DFT (r2SCAN) run on Y2MnPt4Ga3 (P-4m2) finished: Ga 4s orbital occupancy per atom = 1.2, normalized first moment of the occupied Ga 4s projected density of states about EF = -7.20 eV, Ga 4p orbital occupancy per atom = 2.4, normalized first moment of the occupied Ga 4p projected density of states about EF = -3.58 eV
DFT (r2SCAN) run on ScHfNi2Sb2 (I-42d) finished: Sb 5s orbital occupancy per atom = 1.5, normalized first moment of the occupied Sb 5s projected density of states about EF = -11.27 eV, Sb 5p orbital occupancy per atom = 3.8, normalized first moment of the occupied Sb 5p projected density of states about EF = -4.65 eV
DFT (r2SCAN) run on Sc6Te3Se2S (C2/m) finished: Se 4p orbital occupancy per atom = 4.8, normalized first moment of the occupied Se 4p projected density of states about EF = -4.96 eV, S 3p orbital occupancy per atom = 4.5, normalized first moment of the occupied S 3p projected density of states about EF = -5.90 eV
r2SCAN+U+rVV10 run on NaIn2VCl6 (Pnnm) finished: In 5s orbital occupancy per atom = 1.9, band center ε_5s − E_VBM of occupied In states = -1.86 eV, In 5p orbital occupancy per atom = 0.7, V 3d orbital occupancy per atom = 3.4, band center ε_3d − E_VBM of occupied V states = -2.00 eV, Cl 3p orbital occupancy per atom = 5.5
DFT (r2SCAN) run on BeB2C2 (Pmmn) finished: B 2p orbital occupancy per atom = 2.2, C 2p orbital occupancy per atom = 3.4, band center ε_2p − E_VBM of occupied C states = -4.11 eV
DFT (r2SCAN) run on ScRuIrAl (F-43m) finished: Sc 3d orbital occupancy per atom = 1.9, normalized first moment of the occupied Sc 3d projected density of states about EF = -2.48 eV, Ru 4d orbital occupancy per atom = 7.6, normalized first moment of the occupied Ru 4d projected density of states about EF = -1.74 eV, Ir 5d orbital occupancy per atom = 8.1, normalized first moment of the occupied Ir 5d projected density of states about EF = -2.61 eV
r2SCAN+rVV10 run on C12H26Cl4N2O2Pt (P-1) finished: N 2p orbital occupancy per atom = 4.0, band center ε_2p − E_VBM of occupied N states = -5.09 eV, H 1s orbital occupancy per atom = 0.7, band center ε_1s − E_VBM of occupied H states = -4.92 eV, Pt 5d orbital occupancy per atom = 7.9, band center ε_5d − E_VBM of occupied Pt states = -3.33 eV
DFT (r2SCAN) run on Ba4MgIn3 (P4/mmm) finished: Ba 5p orbital occupancy per atom = 6.0, normalized first moment of the occupied Ba 5p projected density of states about EF = -14.06 eV, In 5s orbital occupancy per atom = 1.7, normalized first moment of the occupied In 5s projected density of states about EF = -4.92 eV, In 5p orbital occupancy per atom = 2.8, normalized first moment of the occupied In 5p projected density of states about EF = -0.90 eV